Computed values

According to SevenNet-l3i5 (machine-learned potential), Ag3Bi2SbTe6 [P-3m1, #164] has a ΔE_f of -0.14 eV per atom.